DFT results

Task: estimate the rVV10 result for a 2D form of tantalum selenide (TaSe₂) in R-3m (thickness of 4 layers).
Answer: N(E) within ~0.2 eV of EF 0.587 states/eV per atom

Task: estimate the r²SCAN result for a (010)-oriented surface of calcium gallium germanide (Ca₃Ga₂Ge₂) in Immm (d_slab = 11.1 Å).
Answer: specific surface energy 1.07 J/m2

Task: estimate the LDA result for a (110)-oriented surface of barium gallium silicide (Ba₃Ga₄Si₂) in C2/m (d_slab = 16.2 Å).
Answer: work function φ 3.27 eV

Task: estimate the vdW-DF3-opt2 result for Hf₃S₄Se₂ in P31m.
Answer: computed min. direct gap 1.557 eV

Q: What does GGA-PBEsol give for a neutral Ta-on-Ni antisite in TaRhNi4 in F-43m (24-atom cell, from the pure elements)?
A: The E_f is 0.34 eV.

Task: estimate the HSE06 result for Rh replacing Ir (Rh_Ir) in copper nickel iridium sulfide (CuNiIrS₄) in Imma (substitution level 1/4) (remark: doubtful: the average over energy may be far from the value at the Fermi level itself, and can even change the other way).
Answer: N(E) within ~0.4 eV of EF 0.210 states/eV per atom

Q: What does HSE06 give for LaRu2AlO6 in Pmn21 (remark: doubtful: the average over energy may be far from the value at the Fermi level itself, and can even change the other way)?
A: The N(E) within ~0.4 eV of EF is 0.183 states/eV per atom.

Q: What does HSE06@PBE give for M'-LuTaO4 in P2/c?
A: The computed maximum bandgap in the neighbourhood of the Fermi energy is 6.044 eV and the computed occupied-unoccupied gap is 6.044 eV.